Computed values

With GGA-PBE, we obtain for phosphorus incorporated on the germanium sublattice in Si2CGe in Pmc21, #26 (x_P = 25%) a density of states within about 0.4 eV of the Fermi energy of 0.178 states/eV per atom.

Calculations on Sn2CuAgNi4 in P4/mmm, #123 with r²SCAN yield a density of states within about 0.4 eV of the Fermi energy of 0.557 states/eV per atom.

With PBE+D3(BJ), we obtain for a neutral vacancy on the sulfur sublattice in NbTaSSe3 in P3m1, #156 (supercell size: 24 atoms) (remark: doubtful) a density of states within about 0.4 eV of the Fermi energy of 0.552 states/eV per atom.

With GGA-PBE, we obtain for K2WBr5Cl in I4mm (remark: doubtful) a density of states within about 0.4 eV of the Fermi energy of 0.766 states/eV per atom.

Calculations on Al2RuCo in Fm-3m, #225 with GGA-PBE (remark: doubtful) yield a density of states within about 0.4 eV of the Fermi energy of 0.504 states/eV per atom.

Calculations on barium iron tantalate (Ba2FeTaO6) in P4/mmm, #123 with GGA-PBEsol yield a density of states within about 0.4 eV of the Fermi energy of 0.208 states/eV per atom, an electron spin polarization in an energy window around E_F of -43.99 %, a shear modulus (VRH average) of 93.54 GPa, an isotropic Young's modulus in the Voigt–Reuss–Hill (VRH) scheme of 231.4 GPa, a C11 of 327.7 GPa and a C12 of 91.22 GPa.

Calculations on germanium incorporated on the phosphorus sublattice in a sheet of MnPTe3 (site fraction 1/6) with GGA-PBEsol yield a density of states within about 0.4 eV of the Fermi energy of 0.468 states/eV per atom, an electron spin polarization in an energy window around E_F of 41.66 %, a cell spin magnetic moment of 25.11 μB and a highest spin magnetic moment among all atomic sites of 3.844 μB.

With GGA-PBE, we obtain for nickel incorporated on the cobalt sublattice in Al2Co3Ir3 in P-6m2, #187 (x_Ni = 16.7%) a density of states within about 0.4 eV of the Fermi energy of 1.199 states/eV per atom, an electron spin polarization in an energy window around E_F of -28.27 %, a cell spin magnetic moment of 6.086 μB and a highest spin magnetic moment among all atomic sites of 1.221 μB.